Simulation summary

According to transition-state theory on r2SCAN+rVV10, the reaction [C4H12NSi]* + Mo(C6H6)2 → [C4H12NSi]Mo(C6H6)* + C6H6 at a full inhibitor layer of bis(dimethylamino)dimethylsilane (bound by SiMe2(NMe2)2 + H* → SiC4H12N* + C2H7N; 1.8 per nm²) on amorphous Al2O3 with 7.2 OH/nm² (10 Pa gas pressure, 1.11 nm² cell) (remark: not checked against measurements; a structure isn't fully relaxed; from a constrained structure, not a true saddle; one patch of a glass that a learned potential made; the slab has a lower form; the true top may be higher; with estimated vibrations) has a log10 of the net rate per site in s⁻¹, ignoring competing reactions (150 °C) of -20.7, a log10 of the net rate per site in s⁻¹, ignoring competing reactions (250 °C) of -16.6 and a log10 of the net rate per site in s⁻¹, ignoring competing reactions (350 °C) of -13.7.

At the transition-state theory on r2SCAN+rVV10 level, the reaction [C2H3O2]* + Mo(NMe2)4 → NMe2* + [C2H3O2]Mo(NMe2)3 (Mo(NMe2)4 = tetrakis(dimethylamido)molybdenum) at a full inhibitor layer of acetic acid (bound by AcOH + OH* → C2H3O2* + H2O; 3.4 per nm²) on amorphous SiO2 with 4.1 OH per nm² (1.45 nm² cell, gas at 10 Pa) (remark: not checked against measurements; an unconfirmed saddle; one patch of a glass that a learned potential made; the slab has a lower form; with estimated vibrations) shows a log10 of the net rate per site in s⁻¹, ignoring competing reactions (150 °C) of -4.7, a log10 of the net rate per site in s⁻¹, ignoring competing reactions (250 °C) of -4.7 and a log10 of the net rate per site in s⁻¹, ignoring competing reactions (350 °C) of -4.7.

At the transition-state theory on ωB97M-V//r2SCAN+rVV10 level, the reaction O-H* + Hf(OtBu)4 → O-Hf(OtBu)3* + tBuOH (Hf(OtBu)4 = tetrakis(tert-butoxo)hafnium) at a full inhibitor layer of butylphosphonic acid (bound by BuPO3H2 + OH* → PC4H10O3* + H2O; 3.3 per nm²) on amorphous HfO2 with 6.7 OH/nm² (10 Pa gas pressure, 1.19 nm² cell) (remark: not checked against measurements; crowded by its periodic images; from a constrained structure, not a true saddle; one patch of a glass that a learned potential made; other bonds change too; the final products' energy is unknown; with estimated vibrations) shows a log10 of the net rate per site in s⁻¹, ignoring competing reactions (150 °C) of -73.5, a log10 of the net rate per site in s⁻¹, ignoring competing reactions (250 °C) of -61.0 and a log10 of the net rate per site in s⁻¹, ignoring competing reactions (350 °C) of -52.5.

At the transition-state theory on rev-vdW-DF2//r2SCAN+rVV10 level, the reaction HfCp(NMe2)3 → C11H22HfN3* + H* (by C-H scission; HfCp(NMe2)3 = (cyclopentadienyl)tris(dimethylamido)hafnium) at a full inhibitor layer of trimethoxy(propyl)silane (bound by Si(nPr)(OMe)3 → SiC6H15O3* + ½ H2; 1.9 per nm²), less one molecule per cell, on pristine Ru(0001) (10 Pa gas pressure, 1.57 nm² cell) (remark: not checked against measurements; assumes that the H is carried off; with estimated vibrations) shows a log10 of the net rate per site in s⁻¹, ignoring competing reactions (150 °C) of 4.1, a log10 of the net rate per site in s⁻¹, ignoring competing reactions (250 °C) of 3.9 and a log10 of the net rate per site in s⁻¹, ignoring competing reactions (350 °C) of 2.5.

At the transition-state theory on HSE06-D3(BJ)//r2SCAN+rVV10 level, the reaction N-H* + MoCl5 → N-MoCl4* + HCl at a full inhibitor layer of 1,2,4-triazole (bound by triazole + NH2* → C2H2N3* + NH3; 3.4 per nm²) on amorphous Si3N4 with surface densities of 4.3 NH2 and 4.3 NH per nm² (10 Pa gas pressure, 1.16 nm² cell) (remark: not checked against measurements; its edge-sharing tetrahedra may be unusually reactive; one patch of a glass that a learned potential made; the slab has a lower form; with estimated vibrations) shows a log10 of the net rate per site in s⁻¹, ignoring competing reactions (250 °C) of -15.9, a log10 of the net rate per site in s⁻¹, ignoring competing reactions (400 °C) of -12.7 and a log10 of the net rate per site in s⁻¹, ignoring competing reactions (550 °C) of -10.8.

At the transition-state theory on rev-vdW-DF2//r2SCAN+rVV10 level, the reaction SiH3(NSi2H6) → SiH2(NSi2H6)* + H* on pristine W(110) (10 Pa gas pressure, 1.13 nm² cell) (remark: this method missed its lab check on sticking probabilities; assumes that the H is carried off) shows a log10 of the net rate per site in s⁻¹, ignoring competing reactions (150 °C) of 4.4, a log10 of the net rate per site in s⁻¹, ignoring competing reactions (250 °C) of 4.3, a log10 of the net rate per site in s⁻¹, ignoring competing reactions (350 °C) of 4.3 and a log10 of the net rate per site in s⁻¹, ignoring competing reactions (450 °C) of 4.3.

At the transition-state theory on rev-vdW-DF2//r2SCAN+rVV10 level, the reaction MoO2Cl2 → MoO2Cl* + Cl* at a full inhibitor layer of 3-hexyne (bound by hexyne → C6H9* + ½ H2; 3.3 per nm²), less one molecule per cell, on pristine Mo(110) (10 Pa gas pressure, 1.54 nm² cell) (remark: not checked against measurements; an unconfirmed saddle; other bonds change too; the product can fall back, so it assumes a further step that takes 1 s; with estimated vibrations) shows a log10 of the net rate per site in s⁻¹, ignoring competing reactions (250 °C) of 0.6, a log10 of the net rate per site in s⁻¹, ignoring competing reactions (400 °C) of 0.4 and a log10 of the net rate per site in s⁻¹, ignoring competing reactions (550 °C) of 0.4.

At the transition-state theory on r2SCAN+rVV10 level, the reaction Ru(tmm)(CO)3 → Ru(tmm)(CO)2* + CO* (Ru(tmm)(CO)3 = tricarbonyl(trimethylenemethane)ruthenium) at a full inhibitor layer of 1-hexyne (bound by BuCCH → C6H9* + ½ H2; 5.6 per nm²) on pristine TiN(100) (10 Pa gas pressure, 1.78 nm² cell) (remark: not checked against measurements; a higher saddle may lie on the way; a spectator ligand has slipped on or left its metal; an unconfirmed saddle; its electronic state is in doubt; the inhibitors move aside, over an unknown barrier; the product can fall back, so it assumes a further step that takes 1 s; with estimated vibrations) shows a log10 of the net rate per site in s⁻¹, ignoring competing reactions (150 °C) of -28.2, a log10 of the net rate per site in s⁻¹, ignoring competing reactions (250 °C) of -24.8 and a log10 of the net rate per site in s⁻¹, ignoring competing reactions (350 °C) of -23.0.

At the transition-state theory on r2SCAN+rVV10 level, the reaction Mo(C6H6)2 → Mo(C6H6)* + C6H6 on Cu2O(100) model of the Cu native oxide, with 5.6 bridging OH sites per nm² (10 Pa gas pressure, 1.43 nm² cell) (remark: this method missed its lab check on sticking probabilities; a higher saddle may lie on the way; a lower path may exist; a structure isn't fully relaxed; an unconfirmed saddle; its electronic state is in doubt; with estimated vibrations) shows a log10 of the net rate per site in s⁻¹, ignoring competing reactions (150 °C) of -8.3, a log10 of the net rate per site in s⁻¹, ignoring competing reactions (250 °C) of -6.6, a log10 of the net rate per site in s⁻¹, ignoring competing reactions (350 °C) of -5.4 and a log10 of the net rate per site in s⁻¹, ignoring competing reactions (450 °C) of -4.4.